{"compound": "(Zn, Sb) co-doped anatase TiO₂ (2 Zn_Ti + 4 Sb_Ti in 12 f.u.)", "system": "lowest arrangement found, stress-free, space group Cc, the ideal anatase cell's axes a ≤ b", "method": "DFT (LDA)", "remark": "the same calculation in PBEsol on the r2SCAN+rVV10 structure missed its lab check", "optical permittivity along a": 5.18, "optical permittivity along b": 5.21, "optical permittivity along c": 5.07}
{"compound": "NaTaO₃ perovskite", "system": "epitaxial (110) film, 0% in-plane biaxial strain, P1̄ symmetry, axes apc ≤ bpc", "method": "DFT (LDA)", "remark": "the same calculation in PBEsol on the r2SCAN+rVV10 structure missed its lab check", "optical permittivity along a": 5.29, "optical permittivity along b": 5.31, "optical permittivity along c": 5.29}
{"compound": "perovskite SrHfO₃ with 1 Zn and 2 Nb both substituting for Hf per 8 formula units", "system": "minimum-energy configuration among those sampled, fully optimized, P1̄ symmetry, a ≤ b ≤ c in pseudocubic notation", "method": "DFT (LDA)", "remark": "the same calculation in PBEsol on the r2SCAN+rVV10 structure missed its lab check", "optical permittivity along a": 4.71, "optical permittivity along b": 4.68, "optical permittivity along c": 4.70}
{"compound": "anatase TiO2 with 3 Ta for Ti and 1 Li for Ti in 16 formula units", "system": "lowest arrangement found, stress-free, space group Pmm2, the ideal anatase cell's axes a ≤ b", "method": "DFT (LDA)", "remark": "the same calculation in PBEsol on the r2SCAN+rVV10 structure missed its lab check", "optical permittivity along a": 6.39, "optical permittivity along b": 6.31, "optical permittivity along c": 5.77}
{"compound": "(Er, Ta) co-doped anatase TiO₂ (1 Er_Ti + 1 Ta_Ti in 16 f.u.)", "system": "lowest in energy of the arrangements tried, cell shape and volume relaxed, space group P1, parent anatase cell axes with a ≤ b", "method": "DFT (PBEsol)", "remark": "the same calculation in PBEsol on the r2SCAN+rVV10 structure missed its lab check", "optical permittivity along a": 6.44, "optical permittivity along b": 6.45, "optical permittivity along c": 5.91}
{"compound": "perovskite BaZrO3 with 1 Sc for Zr and 1 Ta for Zr in 8 formula units", "system": "lowest arrangement found, stress-free, space group P2/m, pseudocubic axes a ≤ b ≤ c", "method": "DFT (PBEsol)", "remark": "the same calculation in PBEsol on the r2SCAN+rVV10 structure missed its lab check; its symmetry isn't settled", "optical permittivity along a": 4.96, "optical permittivity along b": 4.95, "optical permittivity along c": 4.99}
{"compound": "perovskite CaTiO₃ with 1 Mg and 2 Nb both substituting for Ti per 8 formula units", "system": "minimum-energy configuration among those sampled, fully optimized, P1 symmetry, a ≤ b ≤ c in pseudocubic notation", "method": "DFT (PBEsol)", "remark": "the same calculation in PBEsol on the r2SCAN+rVV10 structure missed its lab check", "optical permittivity along a": 5.63, "optical permittivity along b": 5.66, "optical permittivity along c": 5.55}
{"compound": "perovskite SrZrO₃ with 1 N and 1 F both substituting for O per 8 formula units", "system": "minimum-energy configuration among those sampled, fully optimized, P1 symmetry, a ≤ b ≤ c in pseudocubic notation", "method": "DFT (LDA)", "remark": "the same calculation in PBEsol on the r2SCAN+rVV10 structure missed its lab check", "optical permittivity along a": 4.63, "optical permittivity along b": 4.68, "optical permittivity along c": 4.71}
{"compound": "rutile-phase TiO₂ doped substitutionally with 1 Bi in place of Ti and interstitially with 1 H per 16 formula units", "system": "lowest-energy configuration found, relaxed to zero stress, space group P1, parent rutile axes with a ≤ b", "method": "PBEsol on r²SCAN+rVV10 geometries", "remark": "this method missed its lab check; the rutile cell can't hold a distortion that may lower it", "optical permittivity along a": 7.22, "optical permittivity along b": 7.28, "optical permittivity along c": 8.51}
{"compound": "KNbO₃ perovskite", "system": "(110)-oriented film under +2% biaxial strain, space group P1, pseudocubic setting with a ≤ b", "method": "DFT (PBEsol)", "remark": "the same calculation in PBEsol on the r2SCAN+rVV10 structure missed its lab check; functionals give different space groups; one mode may be slightly unstable", "optical permittivity along a": 5.48, "optical permittivity along b": 5.40, "optical permittivity along c": 5.02}
{"compound": "perovskite CaTiO₃:Na,Ta (4 Na_Ca + 4 Ta_Ti per 8 f.u.)", "system": "single SQS, zero stress, space group P1, pseudocubic axes with a ≤ b ≤ c", "method": "DFT (PBEsol)", "remark": "the same calculation in PBEsol on the r2SCAN+rVV10 structure missed its lab check", "optical permittivity along a": 5.66, "optical permittivity along b": 5.59, "optical permittivity along c": 5.49}
{"compound": "(Bi, Ta) co-doped anatase TiO₂ (1 Bi_Ti + 1 Ta_Ti in 16 f.u.)", "system": "lowest in energy of the arrangements tried, cell shape and volume relaxed, space group P1, parent anatase cell axes with a ≤ b", "method": "DFT (PBEsol)", "remark": "the same calculation in PBEsol on the r2SCAN+rVV10 structure missed its lab check", "optical permittivity along a": 6.58, "optical permittivity along b": 6.68, "optical permittivity along c": 6.07}
{"compound": "perovskite BaZrO3 with 1 C for Zr in 8 formula units", "system": "stress-free, space group Cm, pseudocubic axes a ≤ b ≤ c", "method": "DFT (LDA)", "remark": "the same calculation in PBEsol on the r2SCAN+rVV10 structure missed its lab check", "optical permittivity along a": 4.63, "optical permittivity along b": 4.67, "optical permittivity along c": 4.67}
{"compound": "Ruddlesden-Popper Sr₅Ti₄O₁₃ with 1 La_Sr + 1 Al_Ti in a supercell of 2 formula units", "system": "lowest-energy configuration found, zero stress, SG P1, ideal RP-cell axes a ≤ b", "method": "DFT (PBEsol)", "remark": "the same calculation in PBEsol on the r2SCAN+rVV10 structure missed its lab check", "optical permittivity along a": 5.57, "optical permittivity along b": 5.62, "optical permittivity along c": 5.42}
{"compound": "(B_Mg)_2(N_O)_2 in rock-salt MgO, 16-f.u. cell", "system": "lowest arrangement found, stress-free, space group Cc, pseudocubic axes a ≤ b ≤ c", "method": "DFT (LDA)", "remark": "the same calculation in PBEsol on the r2SCAN+rVV10 structure missed its lab check; the rock-salt cell is probably only metastable", "optical permittivity along a": 3.20, "optical permittivity along b": 3.30, "optical permittivity along c": 3.25}
{"compound": "perovskite BaZrO₃ with 1 Zr replaced by Ge in a supercell of 8 formula units", "system": "C2/m, cell relaxed at zero pressure, pseudocubic frame with a ≤ b ≤ c", "method": "DFT (LDA)", "remark": "the same calculation in PBEsol on the r2SCAN+rVV10 structure missed its lab check; its symmetry isn't settled", "optical permittivity along a": 4.91, "optical permittivity along b": 4.93, "optical permittivity along c": 4.93}
{"compound": "Ruddlesden-Popper Sr4Zr3O10", "system": "(001) film at 0% biaxial strain, space group P21/c, the ideal Ruddlesden-Popper cell's axes a ≤ b", "method": "PBEsol on r²SCAN+rVV10 geometries", "remark": "this method missed its lab check; the Ruddlesden-Popper cell can't hold tilts that may lower it", "optical permittivity along a": 4.46, "optical permittivity along b": 4.46, "optical permittivity along c": 4.42}
{"compound": "anatase TiO2 with 1 In for Ti and 1 Ta for Ti in 16 formula units", "system": "lowest arrangement found, stress-free, space group Pmm2, the ideal anatase cell's axes a ≤ b", "method": "DFT (LDA)", "remark": "the same calculation in PBEsol on the r2SCAN+rVV10 structure missed its lab check", "optical permittivity along a": 6.58, "optical permittivity along b": 6.53, "optical permittivity along c": 5.96}
{"compound": "perovskite SrZrO3 with 2 In for Zr and 1 O vacancy in 8 formula units", "system": "lowest arrangement found, stress-free, space group Pm, pseudocubic axes a ≤ b ≤ c", "method": "DFT (LDA)", "remark": "the same calculation in PBEsol on the r2SCAN+rVV10 structure missed its lab check", "optical permittivity along a": 4.45, "optical permittivity along b": 4.64, "optical permittivity along c": 4.64}
{"compound": "perovskite SrZrO₃ with 2 Zr replaced by Hf in a supercell of 8 formula units", "system": "single quasirandom supercell, fully relaxed at zero pressure, P21/m phase, pseudocubic lattice parameters a ≤ b ≤ c", "method": "DFT (PBEsol)", "remark": "the same calculation in PBEsol on the r2SCAN+rVV10 structure missed its lab check", "optical permittivity along a": 4.59, "optical permittivity along b": 4.62, "optical permittivity along c": 4.62}
{"compound": "perovskite SrHfO₃ with 1 Hf replaced by C in a supercell of 8 formula units", "system": "σ = 0, SG P1, apc ≤ bpc ≤ cpc", "method": "DFT (PBEsol)", "remark": "the same calculation in PBEsol on the r2SCAN+rVV10 structure missed its lab check", "optical permittivity along a": 4.18, "optical permittivity along b": 4.19, "optical permittivity along c": 4.23}
{"compound": "B1 MgO in which 1 Mg atoms are replaced by Ti and 2 more by Li, in 16 formula units", "system": "minimum-energy configuration among those sampled, fully optimized, I4/mmm symmetry, a ≤ b ≤ c in pseudocubic notation", "method": "DFT (LDA)", "remark": "the same calculation in PBEsol on the r2SCAN+rVV10 structure missed its lab check", "optical permittivity along a": 3.43, "optical permittivity along b": 3.43, "optical permittivity along c": 3.43}